Task: estimate the r2SCAN+rVV10 on rev-vdW-DF2 geometries result for an ordered monolayer of the carboxylic acid C9H18O2 (R-COOH → RCOO* + ½ H2, R = octyl) on clean TiN(100) surface (packing density 3.74 molecules/nm², 1 per supercell) (remark: this kind of calculation missed its lab check; such changes were mostly too negative).
Answer: work function change upon coating 0.26 eV

Q: What does r2SCAN ΔSCF on r2SCAN+rVV10 geometries give for a Ru atom (bonded to 6 C, and to 3 Ru of the surface) of intact adsorbed (2,4-dimethylpentadienyl)(ethylcyclopentadienyl)ruthenium on bare Ru(0001) slab (surface concentration Γ = 0.99 nm⁻²) (remark: not checked against measurements; partly dissociated, with a bond stretched by over 18%; less sure for a transition metal in a compound)?
A: The core-level Ru 3d5/2 binding-energy shift (relative to Ru bonded to 10 C in gaseous Ru(EtCp)(dmpd), after adding the adsorbate-free surface's work function) is -0.79 eV, the initial-state part of the Ru 3d5/2 shift (relative to Ru bonded to 10 C in gaseous Ru(EtCp)(dmpd), after adding the adsorbate-free surface's work function) is 1.86 eV and the final-state (screening) part of the Ru 3d5/2 shift (relative to Ru bonded to 10 C in gaseous Ru(EtCp)(dmpd), after adding the adsorbate-free surface's work function) is -2.65 eV.

Q: What does HSE06 give for interstitial H near the interface of SiO2 on Si0.75Ge0.25(110) strained to Si (8.5 Å into the Si0.75Ge0.25 from interface 2, bonded to 2 Si at charge +1, bonded to 1 Si at charge -1) (remark: one site in one model; a metastable level; this method missed its lab check)?
A: The thermodynamic charge-state transition energy (+1/0) from the valence band top of Si0.75Ge0.25 is 0.71 eV, the E_c − E(+1/0), Si0.75Ge0.25 is 0.18 eV, the Fermi level above the amorphous SiO2 VBM at which charge states +1 and 0 have equal formation energy is 4.56 eV, the E_c − E(+1/0), amorphous SiO2 is 2.91 eV, the thermodynamic charge-state transition energy (0/-1) from the valence band top of Si0.75Ge0.25 is 0.23 eV and the E_c − E(0/-1), Si0.75Ge0.25 is 0.66 eV.

Task: estimate the r2SCAN result for a Ga atom (bonded to 4 O; 3.65 Å from the defect) at interstitial H (charge +1; as a hydroxyl; nearest metals Zn at 2.4 Å, In at 2.6 Å, Zn at 2.6 Å, Zn at 2.8 Å and In at 2.9 Å) in amorphous InGaZnO4 of low density (5.24 g/cm³) (remark: such values missed their lab check; a learned potential made the glass).
Answer: C_Q(⁷¹Ga) 16.0 MHz and electric-field-gradient (EFG) asymmetry η 0.73

Task: estimate the a collision-limit estimate on PBE0-D3(BJ) result for the gas-phase reaction ScCl2(OMe) → ScCl2 + OMe (remark: not checked against measurements).
Answer: maximum possible log10 k∞ at 200 °C, k∞ in s⁻¹ -34.1, maximum possible log10 k∞ at 300 °C, k∞ in s⁻¹ -25.1 and maximum possible log10 k∞ at 400 °C, k∞ in s⁻¹ -18.7

Q: What does r2SCAN+rVV10 give for one Ti atom on free-standing pristine monolayer 1H-WSe2 (remark: not checked against measurements; the highest hop lies on one face, not in the crossing; assumes that the spin changes freely; a lower state that displaces an atom of the sheet isn't counted)?
A: The ΔE‡ for passage through the sheet from the most stable site is 0.94 eV.

Q: What does HSE06-D3(BJ)//r2SCAN+rVV10 give for the reaction [C4H9S]* + MoO2Cl2 → Cl* + [C4H9S]MoO2Cl at a full inhibitor layer of butanethiol (bound by BuSH + OH* → C4H9S* + H2O; 3.1 per nm²), less one molecule per cell, on amorphous Ta2O5 with 4.7 OH per nm² (1.27 nm² cell) (remark: not checked against measurements; one patch of a glass that a learned potential made; the slab has a lower form)?
A: The transition-state energy relative to the separated reactants is -0.78 eV, the activation energy from the adsorbed state is 0.34 eV, the energy change of reaction from isolated reactants to adsorbed products is -1.29 eV and the net reaction energy with reactants and products at infinite separation is 0.05 eV.

Q: What does PBEsol + Boltzmann transport with a constant mean free path give for BaMg4Ge3 (space group P4/mmm, #123) (relaxed using the r2SCAN functional) (remark: not checked against measurements)?
A: The orbital magnetoresistance with the field perpendicular to the current (three-axis average, field × mean free path = 100 T nm) is 3.1 %, the orbital magnetoresistance with the field perpendicular to the current (three-axis average, field × mean free path = 1000 T nm) is 110 %, the relative resistivity change from orbital motion in a longitudinal magnetic field, averaged over three axes at Bℓ = 100 T nm is 0.72 % and the relative resistivity change from orbital motion in a longitudinal magnetic field, averaged over three axes at Bℓ = 1000 T nm is 7.2 %.